First-principles data

Within PBEsol, Li2TaNbO6 (R3) (remark: doubtful) is found to have an electron effective mass of 1.20 m_0.

Within PBEsol, SrCuSe2 (P4/mmm) is found to have an average DOS within approximately ±0.2 eV of the Fermi level of 0.292 states/eV per atom and a ⟨v_F⟩ of 7.358 10⁵ m/s.

Within r2SCAN, hexagonal Sb₂Te (P-3m1, no. 164) (-3% uniaxial strain parallel to [11-20]) is found to have an average DOS within approximately ±0.2 eV of the Fermi level of 0.080 states/eV per atom.

MnFeCo₂Ni₄ (Pmm2, no. 25) (ε_biax = -3% in the (001) plane) was studied in LDA, where its net magnetic moment μ equals 1.35 μ_B/atom.

Within r2SCAN, TaMo₂W₃Al₂ (C2, no. 5) (ε_biax = -1% in the (001) plane) is found to have a longest Mo bond length in the first coordination shell of 3.079 angstrom and a relative change in the (001) interplanar spacing of 0.561 %.

Within HSE06, Mg₂Ge₂BiSb₃ (C2, no. 5) is found to have a volumetric mass density of 4.982 g/cm³, an average nearest-neighbor distance of 2.704 angstrom, a cell parameter a of 13.85 angstrom, a unit cell dimension b of 6.416 angstrom, a lattice constant c of 6.507 angstrom and a conventional unit-cell parameter β of 117.7 deg.

C₁₁H₁₂FAtN₄O₃ (P1, no. 1) was studied in r²SCAN+D3(BJ) (remark: doubtful: the cell isn't fully relaxed), where its electron effective mass equals 1.86 m_0.

Within PBEsol, YLuC₃N₆ (Cm, no. 8) is found to have a V/N of 12.2 Å³/atom.

Within SCAN, Sc₂CdGa₂ (P4/mbm, no. 127) is found to have a calculated E_g of 0.00 eV.

La₃CdO₄ (Pm-3m, no. 221) was studied in PBEsol (remark: doubtful), where its average DOS within approximately ±0.4 eV of the Fermi level equals 0.367 states/eV per atom.

Sr₃PbO₄ (Pm-3m, no. 221) (fixed Sr₃CaO₄ cell) was studied in PBEsol, where its VRH Poisson's ratio equals 0.286, its polycrystalline longitudinal sound velocity equals 5.395 km/s, its polycrystalline transverse sound velocity equals 2.951 km/s and its Debye temperature from elastic constants equals 387.4 K.

Within Stillinger-Weber (force field), CdZn₅SSe₅ (P3m1, no. 156) (-1.6% uniaxial strain parallel to [11-20]) is found to have a strain energy of 1.501 meV/atom and a uniaxial stress (tension positive) of -1.272 GPa.